Crystal & Symmetry & Method & Result \\
\hline
intermetallic TaNi4Ir & F-43m & DFT-r2SCAN & partial DOS of Ta 5d states at E_F per eV and Ta atom 0.49; partial DOS of Ni 3d states at E_F per eV and Ni atom 0.54; partial DOS of Ir 5d states at E_F per eV and Ir atom 0.73 \\
LiOH & P4/nmm & r2SCAN+rVV10 & average electron effective mass 0.69 m_0 \\